Simulation summary

crystal	space group	system	theory	remark	result
InGaZnO4 (amorphous, low density, 5.24 g/cm³)	-	O atom (of those within 4 Å) whose 1s level changes most at an O vacancy (charge +2)	LAK with a full core hole on r2SCAN geometries	such values missed their lab check; a learned potential made the glass; most sites include a lasting rearrangement of the glass	O K-edge absorption centroid (528–548 eV, 1 eV broadening, calibrated to the measured ZnO peak, maximum over 16 sites) 538.87 eV; 1-standard-deviation spread in the center of gravity of the O K-edge absorption spectrum over 16 sites 0.21 eV; avg. O K-edge XAS ΔE_onset (16 sites, ref. same atom without defect) -0.22 eV; change in onset energy of an atom's O K-edge absorption on introducing the defect, lowest of 16 sites -1.58 eV; shift in the O K-edge onset energy relative to the same atom in the defect-free structure, highest value among 16 sites 0.30 eV; SD (1σ) of the shift in O K-edge XANES onset energy over 16 sites 0.47 eV
orthorhombic PdSi (palladium monosilicide)	Pnma	O interstitial (O_i)	r2SCAN	-	point-defect relaxation volume from a 192-site supercell calculation 10.4 Å³; separation between the defect atom and its nearest Si neighbour 1.72 Å; net atomic charge of the O defect atom from Bader analysis -1.76 e
appearance of H⁺ from gaseous PH2Cl under electron impact (co-products: PHCl + 2 e⁻)	-	-	B2GP-PLYP-D3(BJ)//ωB97X-D3(BJ)	not checked against measurements	minimum energy thermochemically required for the reaction at 0 K 16.74 eV
ScAl7N8	Cm	interstitial W, an ordered alloy	r2SCAN	this charge state isn't settled	distance between W and its nearest neighbor N in the +2 charge state 2.14 Å
gas-phase reaction Si2Cl6 → SiCl3 + SiCl3	-	-	a collision-limit estimate on ωB97M-V//PBE0-D3(BJ)	not checked against measurements	log10 k∞ (s⁻¹), upper bound, 200 °C -16.1; log10 k∞ (s⁻¹), upper bound, 300 °C -9.8; log10 k∞ (s⁻¹), upper bound, 400 °C -5.4
wurtzite AlN with B on 4.17% of the cation sites	-	(0001) film at -1% biaxial strain, one quasi-random Al46B2N48 cell	PBEsol	the same calculation in r2SCAN+rVV10 missed its lab check	kt2 (electromechanical coupling) 5.2 %
gaseous Mg(SiH3)2	-	name: bis(silyl)magnesium	r2SCAN-D4//ωB97X-D3(BJ)	not checked against measurements	first vertical ionization energy 8.23 eV; adiabatic ionization energy 7.77 eV; vertical electron affinity (VEA) 0.31 eV; electron affinity (adiabatic) 0.94 eV; vertical detachment energy (VDE) of the anion 1.49 eV
transition state for H penetration into the Ru(0001) surface	-	weakest-bound H_ads of 9 per cell (15.7 atoms nm⁻²), between its minimum-energy sites on the surface and in the first 2.15 Å below, coadsorbates staying on the surface	rev-vdW-DF2	-	frozen-host vibration frequency of the hydrogen atom for the softer of its two modes transverse to the path 1591 1/cm; frequency ν of the stiffer of the two H vibrations perpendicular to the diffusion path, host held fixed 1593 1/cm
OH-terminated α-cristobalite SiO2(101), 4.9 single SiOH/nm²	-	reaction O-SiH2I* + H2O → O-SiH2(OH)* + HI (co-reactant's ligand exchange; following O-H* + SiH2I2 → O-SiH2I* + HI; the grafted Si is bonded to one O of the surface), A = 1.63 nm² per surface cell	r2SCAN+rVV10	this method missed its lab check on barriers; the saddle covers only part of the step	barrier height referenced to the adsorbed state 0.56 eV; transition-state energy relative to the separated reactants -0.19 eV; reverse barrier relative to an intermediate state 0.74 eV
interstitial H in amorphous In-Ga-Zn oxide (In:Ga:Zn = 2:3:1)	-	174-atom sample no. 1, Fermi level at the conduction band minimum, against ½H2	HSE06	a learned potential made the glass; not checked against measurements; includes a lasting rearrangement of the glass	formation energy E_f at the most favorable site for OH with two neighboring trapped electrons at charge -1 0.48 eV
isolated neutral Os–Au atom pair	-	ΔE = E_pair − ΣE_atom, lowest electronic state identified	scalar-relativistic LDA	not checked against measurements	energy relative to the separated atoms at R = 0.45 Å 7854.1 eV; energy relative to the separated atoms at R = 0.5 Å 5468.9 eV; energy relative to the separated atoms at R = 0.6 Å 2799.5 eV; energy relative to the separated atoms at R = 0.7 Å 1547.5 eV; energy relative to the separated atoms at R = 0.8 Å 891.1 eV; energy relative to the separated atoms at R = 0.9 Å 527.9 eV
molybdenite (molybdenum disulfide)	P63/mmc	substitutional Sc impurity at the Mo site (ScMo)	HSE06 + a hydrogenic model with r2SCAN's band mass	less sure for a partly filled d or f shell; not checked against measurements	(0/-) defect level above the top of the valence band 0.09 eV; (0/-) defect level below the bottom of the conduction band 1.36 eV
4H-silicon carbide	-	Cl–H defect pair (Cl_C–H_i), 4H polytype, charge -1, C1 but nearly Cs symmetry, local vibrational mode: the 2nd highest of 3	PBEsol at r2SCAN's lattice	-	ω_harm 1396 1/cm
clean TiN(100) surface	-	ordered monolayer of the sulfonic acid C12H26O3S (R-SO3H → RSO3* + ½ H2, R = dodecyl), coverage 3.74 molecules nm⁻², 1 per surface cell	r2SCAN+rVV10 on rev-vdW-DF2 geometries	this kind of calculation missed its lab check; such changes were mostly too negative	work function shift ΔΦ on coating 1.25 eV
Mg adatom on free-standing monolayer 2H-WSe2	-	-	HSE06	such values missed their lab check	(+/0) defect level above the top of the valence band 0.71 eV; (+/0) defect level below the bottom of the conduction band 1.37 eV; (+1/0) charge transition level relative to the vacuum level -4.77 eV
cubic indium arsenide	F-43m	substitutional F impurity at the As site (FAs), q = 0, F displaced into an interstitial–vacancy-like geometry, n_def = 1 × 10²⁰ cm⁻³	r2SCAN + T-matrix and Boltzmann transport	this method missed its lab check; the host's gap nearly or wholly closes in this functional; rough, as a distortion around the defect is nearly unstable	κph at T = 200 K 11.8 W m⁻¹ K⁻¹; κph at T = 400 K 7.25 W m⁻¹ K⁻¹; κph at T = 600 K 5.30 W m⁻¹ K⁻¹
gaseous ZrI3	-	name: zirconium triiodide	ωB97X-D3(BJ)	-	Hirshfeld partial charge on zirconium 0.36 e; Hirshfeld net atomic charge on each iodine -0.12 e; Hirshfeld spin density on Zr 0.96; Hirshfeld Nα − Nβ for each I atom 0.01
CF2 on clean monoclinic HfO2(-111)	-	molecular adsorption, coverage 0.76 nm⁻²	r2SCAN+rVV10	at best metastable, as a reacted form is lower in r2SCAN+rVV10	E_def,surf 0.88 eV; E_def(adsorbate) 0.19 eV; adsorbate-surface interaction energy E_int at the adsorbed geometry -3.06 eV; dispersion component of the adsorption energy from the nonlocal correlation functional -0.18 eV; ΔZPE_ads 0.10 eV; highest adsorbate harmonic frequency 1115 1/cm
the aqueous cleavage of the In-Sb bond of InCl2(H2O)-SbH2 (a cluster model of InSb) by HBr	-	3 further explicit waters, etchant at 1 mol/L, its parts already together, a path on which the metal first binds the new group	ωB97M-V/SMD//B3LYP-D4	this method missed its lab check; includes the metal's uptake of water; the metal may hold too few waters	ΔG(separated reactants → reactant complex) at 25 °C 21.5 kJ mol⁻¹; Gibbs energy of activation Δ‡G for TS1 measured from the isolated reactants (formation of the In-Br bond, 25 °C) 29.1 kJ mol⁻¹; Gibbs free energy of the first intermediate (bond intact, new non-water ligand on the metal) relative to the separated reactants at 25 °C -11.1 kJ mol⁻¹; G_rel of the 2nd TS (H transfer, 25 °C, reference: reactants at infinite separation) 70.2 kJ mol⁻¹; second-intermediate free energy referenced to the free reactants (bond not yet broken, entering group other than water bonded to the metal, 25 °C) 14.2 kJ mol⁻¹; Gibbs free energy of TS3 (In-Sb bond cleavage) relative to the separated reactants at 25 °C 20.3 kJ mol⁻¹
V_O in amorphous In-Zn-O (In:Zn = 1:3 at. ratio)	-	mean of the samples	r2SCAN	a learned potential made the glass; not checked against measurements	macroscopic migration barrier, highest saddle on the easiest long-range path minus deepest-site energy, q = +2 1.26 eV
Al(CH3)3F adsorbed on the Al/Ir-terminated IrAl(110) surface	-	-	RPBE//rev-vdW-DF2	the same calculation in rev-vdW-DF2 missed its lab check	formation energy ΔEf with respect to solid aluminum and gaseous CH4, HF and H2 0.42 eV
diffusion of V_Ni along the Σ3 (111) symmetric tilt grain boundary with a [1-10] tilt axis in CsCl-type NiAl	-	-	RPBE	not checked against measurements	barrier height for diffusive migration along [1-10] 1.97 eV; barrier height for diffusive migration along [11-2] 1.97 eV; lowest-direction migration energy relative to bulk -0.41 eV; migration barrier in the easiest direction minus the bulk's, plus the segregation energy -0.59 eV
the aqueous equilibrium [TaO(OH)4(H2O)]⁻ + C2H5NO2 ⇌ [TaO(C2H4NO2)(OH)3]⁻ + 2 H2O	-	ligand, in any protonation state: glycinate	PBE0-D3(BJ)/SMD//B3LYP-D4 with 12 explicit outer waters	not checked against measurements, and ωB97M-V/SMD's mean absolute error on binding constants is 1.8 log units	log K at 25 °C 4.6
gas-phase dissociative ionization e⁻ + ZnMe(NHtBu) → Zn(NHtBu) + CH3⁺ + 2 e⁻	-	-	PBE0-D3(BJ)//ωB97X-D3(BJ)	not checked against measurements	minimum energy thermochemically required for the reaction at 0 K 13.14 eV
Si (Fd-3m) with Tl on 1.56% of the Si sites (7.7×10²⁰ cm⁻³)	-	periodic array of neutral dopants, at the undoped r2SCAN lattice, no spin-orbit coupling	HSE06 on r2SCAN geometries	not checked against measurements	band-unfolding weight on the Fermi surface 65 %; thallium admixture in the band at the Fermi energy 12 %; fraction of the band on the replaced host atom prior to doping, at the Fermi surface 1.6 %
gaseous SrH	-	name: strontium monohydride	ωB97M-V without VV10//ωB97X-D3(BJ)	-	permanent dipole moment 3.15 D
reaction Al(CH3)(Cp)* → Al(Cp)* + CH3* on Al-terminated θ-CuAl2(001)	-	-	RPBE//rev-vdW-DF2	this method puts whole depositions too far uphill; a bond is so stretched that an adsorbate may be little more than its pieces	ΔE_rxn (species adsorbed separately) -0.43 eV
shorted thin-film capacitor of wurtzite-structured AlN(0001) with Si-terminated CoSi2(111) as top and bottom electrodes	-	8 cation planes thick, fluorite-type CoSi2 strained to fit the film, abrupt single-domain model, planes counted from the interface that the polarization points away from	r2SCAN+rVV10	not checked against measurements; an electrode reconstructed	out-of-plane polar shift between the cation and anion sublattices at cation layer 1 0.57 Å; out-of-plane polar shift between the cation and anion sublattices at cation layer 2 0.60 Å; out-of-plane polar shift between the cation and anion sublattices at cation layer 3 0.60 Å; out-of-plane polar shift between the cation and anion sublattices at cation layer 4 0.59 Å; out-of-plane polar shift between the cation and anion sublattices at cation layer 5 0.60 Å; out-of-plane polar shift between the cation and anion sublattices at cation layer 6 0.59 Å
isolated neutral Ca–Sc atom pair	-	head-on impact, CM-frame energies, lowest electronic state obtained	scalar-relativistic r2SCAN	not checked against measurements	distance of closest approach r0 at E = 1 eV 2.121 Å; distance of closest approach r0 at E = 3 eV 1.852 Å; distance of closest approach r0 at E = 10 eV 1.549 Å; distance of closest approach r0 at E = 30 eV 1.270 Å; distance of closest approach r0 at E = 100 eV 0.956 Å; distance of closest approach r0 at E = 300 eV 0.717 Å
wurtzite AlN doped with 8.33% Er on the cation sites	-	stress-free, single Al44Er4N48 special quasirandom structure, collective polarization reversal through the hexagonal-BN-like intermediate	r2SCAN+rVV10	-	mean anion displacement between the two polarization states, relative to the cations 1.161 Å; path-averaged effective charge of an anion -2.98 e
B4 zinc oxide	-	N–Sn defect pair (NO–SnZn), charge +1, atom: N with 3 Zn at 1.96 to 1.97 Å and 1 Sn at 1.97 Å, part of the defect	PBEsol ΔSCF on r2SCAN geometries	such values missed their lab check	ΔEB(N 1s) relative to N_O (q = -1) 1.85 eV
gas-phase dissociative electron attachment e⁻ + SiCl3(NHMe) → SiCl3⁻ + NHMe	-	-	PBE0-D3(BJ)//ωB97X-D3(BJ)	not checked against measurements	minimum energy thermochemically required for the reaction at 0 K 1.43 eV